compound, space group, system, theory, remark, result
vapor-phase exchange reaction of MoBr₄ with SiH₃N(CH₃)₂ yielding Mo(N(CH₃)₂)Br₃ and SiH₃Br, -, -, PW6B95-D3(BJ)//ωB97X-D3(BJ), not checked against measurements; a lower saddle may exist, "activation enthalpy at 298 K (from separated reactants, triplet path) -1.2 kJ/mol"
"amorphous Si₂N₂O functionalized with 1.7 NH₂, 3.4 OH and 3.4 NH nm⁻², plus 6.8 adsorbed HCl nm⁻²", -, 1.18 nm² cell, r²SCAN+rVV10, "a rebuilt layer, which a real surface needn't reach; one patch of a glass that a learned potential made; the starting surface has a lower form", highest occupied level of the slab's upper half (relative to vacuum) -6.76 eV; lowest unoccupied level of the slab's upper half (relative to vacuum) -2.06 eV
solid Nb(C5H15N2Si)(NtBu)(NMe2)2 (C5H15N2Si has SMILES CN(C)[N-][Si](C)(C)C), -, "molecular crystal, space group P21/c, 8 formula units per primitive cell, hypothetical packing copied from the Ta analogue", PBE0-D4//rev-vdW-DF2, the same calculation in rev-vdW-DF2 missed its lab check on differences between like compounds, static sublimation energy (no vibrations) 94.8 kJ/mol; sublimation enthalpy at 298 K (estimated as the static energy minus 2RT) 89.8 kJ/mol; D4 dispersion part of the static sublimation energy 111.0 kJ/mol
a-Ga-Zn-O (cation ratio Ga:Zn = 1:1), -, "Zn atom (bonded to 4 O; 3.42 Å from the defect) at interstitial H (charge -1; as H on metal; nearest metals Zn at 1.6 Å, Zn at 1.8 Å, Ga at 2.9 Å, Zn at 3.2 Å and Zn at 3.3 Å)", r2SCAN, "such values missed their lab check; a learned potential made the glass; usually not the lowest form at this charge; the sign means little, as η is near 1", quadrupole coupling C_Q of ⁶⁷Zn 32.1 MHz; field-gradient asymmetry η 0.90
amorphous 3:1:1 indium-gallium-zinc oxide, -, "Zn atom (bonded to 4 O; to 5 O without the defect; 3.33 Å from the defect) at interstitial H (charge -1; as H on metal; nearest metals In at 1.8 Å, In at 2.0 Å, Ga at 3.2 Å, Zn at 3.3 Å and Ga at 3.5 Å)", r2SCAN, "not checked against measurements; a learned potential made the glass; usually not the lowest form at this charge; without the cell's charged background, about 0.2 eV higher per unit of positive charge; with the core hole its sign may differ", initial-state Zn 1s binding-energy shift (relative to its element's mean in the defect-free film) -0.22 eV; initial-state Zn 1s binding-energy shift (relative to the same atom without the defect) 0.04 eV
an O vacancy with added H near the interface of amorphous La2O3 on amorphous HfO2, -, 0.5 Å into the amorphous HfO2 from interface 1, r2SCAN, one site in one model; the passivant doesn't stay bonded at the defect; includes a wider rearrangement of the stack; the same calculation in HSE06 missed its lab check, transition level above valence band of amorphous La2O3 (+3/+1) 1.88 eV
"hydroxylated rutile SnO2(110), with 4.7 terminal OH and 4.7 bridging OH per nm²", -, "reaction O-H* + SiH3(NiPr2) → O-SiH3* + HNiPr2 (first ligand exchange), 1.29 nm² cell", r²SCAN+rVV10, other bonds change too; sensitive to the slab's thickness, zero-point correction to the activation barrier (from the adsorbed state) -0.07 eV; zero-point correction to the transition-state energy (relative to the separated reactants) -0.06 eV; zero-point correction to the reaction energy (from the separated reactants to the separated products) 0.03 eV
amorphous In-Ga-Zn oxide (In:Ga:Zn = 5:1:6), -, "O atom (bonded to 2 In and 2 Zn at 1.95 to 2.16 Å), defect-free, quenched sample 6", r2SCAN, such values missed their lab check; a learned potential made the glass, quadrupole coupling C_Q of ¹⁷O 1.84 MHz; field-gradient asymmetry η 0.51
non-crystalline InGaZnO₄ formed by cooling at 3 kelvin per picosecond, -, "O atom (bonded to 2 In and 1 Ga; 2.71 Å from the defect) at an O vacancy with one H 3.6 Å away (charge -1; as H on metal; the missing O was bonded to 2 In and 1 Zn; the metals nearest to the vacant site are Zn at 1.4 Å, Ga at 1.5 Å, In at 2.4 Å, Zn at 2.9 Å and Zn at 3.5 Å)", r2SCAN, "not checked against measurements; a learned potential made the glass; metals trap two of the electrons, and in HSE06 such forms are almost never as stable as charge +1; without the cell's charged background, about 0.2 eV higher per unit of positive charge; with the core hole its sign may differ", initial-state O 1s binding-energy shift (relative to its element's mean in the defect-free film) 0.01 eV; initial-state O 1s binding-energy shift (relative to the same atom without the defect) -0.03 eV
α-aluminum oxide, -, "aluminum-site hafnium complexed with a hydrogen interstitial defect, charge -1, spin 1/2, about C1 symmetry, nucleus: Al with 6 O at 1.83 to 1.98 Å, 3.66 Å from the atom with the most spin", DD-PBE0 on HSE06 geometries, -, quadrupole coupling eQVzz/h of ²⁷Al -3.22 MHz; net spin on the atom (in its Voronoi cell) 0.003 electrons
"Ge:Se (Fd-3m, [Se] = 6.8×10²⁰ cm⁻³, 1.56% of Ge sites)", -, "periodic array of neutral dopants, at the undoped r2SCAN lattice, no spin-orbit coupling, conduction band edge taken at L", r2SCAN, not checked against measurements; its carriers are neither clearly free nor bound, shift on doping of the lowest level into which the conduction band edge splits -0.659 eV; spectral weight of the lowest level into which the conduction band edge splits 13 %; shift on doping of the second-lowest level into which the conduction band edge splits -0.026 eV; spectral weight of the second-lowest level into which the conduction band edge splits 74 %
amorphous 2:1:1 indium-gallium-zinc oxide, -, "Ga atom (bonded to 5 O; 3.85 Å from the defect) at interstitial H (charge -1; as H on metal; nearest metals In at 1.8 Å, In at 1.9 Å, Zn at 2.7 Å, Zn at 3.0 Å and In at 3.2 Å)", LAK on r²SCAN geometries, such values missed their lab check; a learned potential made the glass; usually not the lowest form at this charge, quadrupole coupling C_Q of ⁷¹Ga 14.3 MHz
inward fluorine diffusion at ScSi(010) (Sc-terminated), -, "axes c < a < b, the most weakly bound atom of an adsorbed layer of 5.2 F atoms/nm² (3 per cell), with the others left on the surface, from its most stable site up to 2.15 Å deep to that 2.15 to 4.3 Å deep", RPBE on rescaled rev-vdW-DF2 geometries, "not checked against measurements; not the effective barrier, as the route passes a lower minimum that would trap the atom", energy of the saddle point relative to the starting site (without zero-point energy) 0.13 eV
the gas-phase oxidative addition Ir(acac)(CO) + PH3 → IrH(acac)(PH2)(CO), -, acac: acetylacetonate, collision theory for hard spheres 5 Å across, "not checked against measurements; no saddle was found, and the real rate may be far lower; may be far slower at low pressure", "log10 of an upper bound on the rate constant in cm³ molecule⁻¹ s⁻¹ (100 °C, high-pressure limit) -9.4; log10 of an upper bound on the rate constant in cm³ molecule⁻¹ s⁻¹ (200 °C, high-pressure limit) -9.3; log10 of an upper bound on the rate constant in cm³ molecule⁻¹ s⁻¹ (300 °C, high-pressure limit) -9.3; log10 of an upper bound on the rate constant in cm³ molecule⁻¹ s⁻¹ (400 °C, high-pressure limit) -9.3"
monoclinic HfO2, P21/c, "Ca on Hf's site next to interstitial Cu, charge +1, atom: Ca with 7 O at 2.20 to 2.38 Å and 1 Cu at 2.56 Å, part of the defect", HSE06 ΔSCF on r²SCAN geometries, "such values missed their lab check, which had only other elements", core-level Ca 2p binding-energy shift (relative to Ca on Hf's site at charge -2) 0.74 eV
cubic indium(III) oxide, -, "oxygen-site nitrogen complexed with indium-site titanium, charge +1, spin 1/2, on the In site with 6 O at a mean 2.19 Å, about C1 symmetry, nucleus: In with 5 O at 2.18 to 2.21 Å and 1 N at 2.28 Å, 2.28 Å from the atom with the most spin", HSE06, this charge is never the stable one, quadrupole coupling eQVzz/h of ¹¹⁵In 168 MHz; field-gradient asymmetry η 0.16; net spin on the atom (in its Voronoi cell) -0.002 electrons; net s spin on the atom (in its PAW sphere) -0.005 electrons; net p spin on the atom (in its PAW sphere) -0.003 electrons; net d spin on the atom (in its PAW sphere) 0.002 electrons
reaction Ni(Cp)* → Ni* + (Cp)* on Ni/Si-terminated NiSi(010) (axes b < a < c), -, -, r²SCAN+rVV10//rev-vdW-DF2, the same calculation in rev-vdW-DF2 missed its lab check, activation barrier from the adsorbed reactant 0.82 eV
gas-phase abstraction Ir(acac)3 + CH3 → Ir(CH3C(O)CHC(CH2)O)(acac)2 + CH4, -, acac: acetylacetonate, transition-state theory with Eckart tunneling on PBE0-D3(BJ)//ωB97X-D3(BJ), not checked against measurements, "log10 of the rate constant in cm³ molecule⁻¹ s⁻¹ (100 °C, high-pressure limit) -15.6; log10 of the rate constant in cm³ molecule⁻¹ s⁻¹ (200 °C, high-pressure limit) -15.2; log10 of the rate constant in cm³ molecule⁻¹ s⁻¹ (300 °C, high-pressure limit) -14.8; log10 of the rate constant in cm³ molecule⁻¹ s⁻¹ (400 °C, high-pressure limit) -14.5"
pseudomorphic Si₀.₅Ge₀.₅ layer on the Si(001) substrate, -, Ge atom (bonded to 3 Si at 2.40 to 2.55 Å; 2.1 Å from the defect's centre; 7.7 Å into the Si0.5Ge0.5 from the other interface) at a Si vacancy (charge 0; 7.7 Å into the Si0.5Ge0.5 from the interface) in a stack, HSE06, one small model of the interface, intrinsic-atomic-orbital (IAO) charge of Ge (ground state) -0.10 e
"(La, N) co-substituted perovskite BaTiO₃ (1 La on Ba sites and 1 N on O sites per 8 formula units)", -, "lowest arrangement found, stress-free, space group Cm, pseudocubic axes a ≤ b ≤ c, single domain at 0 K and fixed strain", r²SCAN+rVV10 with PBEsol's Born charges and ε∞, "this method missed its lab check; seems to include a switch that may be irreversible; the cell is polar, so this may be a frozen ferroelectric's response", "permittivity between fields of ±1 MV/cm (along b) 230; polarization induced by 1 MV/cm (along b, in the stiffer sense) 7.39 μC/cm²; energy density stored at 1 MV/cm (along b, in the stiffer sense) 3.32 J/cm³; polarization induced by 1 MV/cm (along b, in the softer sense) 33.22 μC/cm²; energy density stored at 1 MV/cm (along b, in the softer sense) 8.22 J/cm³"
beta-Ga2O3, C2/m, "Ti on Ga's site next to a vacancy of O, on the Ga site with 6 O neighbours at a mean 2.00 Å and the O site with 4 Ga neighbours at a mean 2.01 Å, net spin 0 μB at charge +3 and 1 μB at charge +2", r2SCAN, "one charge is never the lowest (negative U); the pair isn't bound at some charges; from an extrapolated curve; such barriers missed their lab check, and real ones can be far lower", classical capture barrier from the configuration-coordinate curves (electron capture at charge +3) 0.00 eV; Marcus capture barrier (electron capture at charge +3) 0.01 eV
a-Ga-Zn-O (cation ratio Ga:Zn = 1:2), -, "Ga atom (neighbours O at 1.82, 1.84 and 1.88 Å; nearest metal Zn at 3.02 Å; 1.88 Å from the defect) with the most spin in its sphere at an O vacancy holding one H (charge 0; as H on metal; the missing O was bonded to 1 Ga and 2 Zn; nearest metals Zn at 1.7 Å, Ga at 1.9 Å, Zn at 2.3 Å, Zn at 3.2 Å and Zn at 3.4 Å)", LAK on r²SCAN geometries, a learned potential made the glass; it may ionize in a larger cell; this form is never the stable one in HSE06, net s spin on the atom (in its PAW sphere) 0.108 electrons; net p spin on the atom (in its PAW sphere) 0.110 electrons; net d spin on the atom (in its PAW sphere) 0.003 electrons
the reaction Al(Me-amd)* → Al* + Me-amd* on Al/Ru-terminated RuAl(110), -, "Me-amd: N,N'-dimethylacetamidinate", rev-vdW-DF2, this method missed its lab check; DFT didn't follow the whole path, activation barrier from the adsorbed reactant 0.74 eV
reaction Ni(acac)2* → Ni(CH3C(O)CHC(CH2)O)(acac)* + H* on Al-terminated NiAl(100), -, acac: acetylacetonate, harmonic transition-state theory on r²SCAN+rVV10//rev-vdW-DF2, the same calculation in rev-vdW-DF2 missed its lab check on barriers, "log10 of the forward rate constant in s⁻¹ (200 °C) 4.1; log10 of the forward rate constant in s⁻¹ (300 °C) 5.6; log10 of the forward rate constant in s⁻¹ (400 °C) 6.7; log10 of the backward rate constant in s⁻¹ (300 °C, per site at unit coverages) -0.1; log10 of the reaction probability per collision from the gas (300 °C) 0.0"
rhombohedral perovskite LAO, -, "oxygen-site fluorine complexed with a lanthanum-site vacancy, in its lowest form at each charge", r2SCAN, "rough, as the host's stress is far from linear; not checked against measurements", "lowest principal value of the elastic dipole (positive if it expands the crystal) (charge -2, Fermi level at the valence band top) -6.9 eV; middle principal value of the elastic dipole (positive if it expands the crystal) (charge -2, Fermi level at the valence band top) 0.3 eV; highest principal value of the elastic dipole (positive if it expands the crystal) (charge -2, Fermi level at the valence band top) 4.0 eV"
the reaction HI* → H* + I* on Si-terminated TaSi2(10-12) precovered with 6.5 I per nm², -, 1.53 nm² cell, harmonic transition-state theory on rev-vdW-DF2, "this method missed its lab check on clean surfaces' barriers; the surface itself rearranges; the barrier may be too high, as the path starts above the reactants' lowest state; the layer rearranges into a higher form than its reference, and a lower one may exist; the search may have missed a lower arrangement of the layer", "log10 of the backward rate constant in s⁻¹ (300 °C, per site at unit coverages) 5.1"
α-AlF3, R-3c, Er on Al's site, DD-RSH-CAM, -, highest stable charge 1 e; lowest stable charge 0.00 e
interstitial H near the interface of Si₃N₄ on the polar faces of Al₀.₂₅Ga₀.₇₅N, -, "5.7 Å into the amorphous Si3N4 from interface 2, the N face, (000-1), of Al0.25Ga0.75N against Si3N4, bonded to 1 N at charge +1, bonded to 1 Si at charge -1", r2SCAN, one site in one model; shallow levels aren't counted; the defect moves or rebonds away from this site; its depth differs with its charge, stable charge with the Fermi level at the VBM of Al0.25Ga0.75N 1 e; stable charge with the Fermi level at the CBM of Al0.25Ga0.75N -1 e
gallium(III) nitride, -, "gallium-site iron complexed with nitrogen-site phosphorus, charge -1, Cs symmetry, local vibrational mode: the 3rd highest of 3, in a phonon gap", PBEsol at r²SCAN's lattice, "its lab check passed, but had no case like this", harmonic wavenumber 441 cm-1
the reaction Mo((CH3)3CN)2(HN(CH3)2)(NH)* → Mo((CH3)3CN)2(NH)* + HN(CH3)2* on Mo/N-terminated β-Mo2N(001), -, -, optB88-vdW//rev-vdW-DF2, this method puts whole depositions too far uphill, reaction energy (each species adsorbed separately) -0.75 eV
H-covered Si(100)-p(2×1) with all dimers doubly occupied (one H per dimer Si), -, "Ni atom (in C5H5Ni; bonded to 5 C, and to 3 Si of the surface) of the adsorbed product of the step Si-H* + NiCp2 → Si-Ni(C5H5)* + CpH, coverage 0.85 per nm²", r²SCAN on r²SCAN+rVV10 geometries, the product may have lower forms, "Bader charge of Ni (ground state) -0.12 e; Bader charge of Ni (with the core hole, counting its charge) 0.16 e; adsorbate's gain of Bader electrons with the core hole (which overstates the charge transfer) 0.54"
a-In-Zn-O (cation ratio In:Zn = 1:3), -, "O atom (bonded to 4 Zn; 2.89 Å from the defect) at an O vacancy holding two H (charge 0; as two H on metals; the missing O was bonded to 4 Zn; nearest metals Zn at 1.7 Å, Zn at 2.0 Å, Zn at 2.5 Å, Zn at 3.1 Å and Zn at 3.4 Å)", LAK on r²SCAN geometries, such values missed their lab check; a learned potential made the glass; includes a lasting rearrangement of the glass, quadrupole coupling C_Q of ¹⁷O 1.65 MHz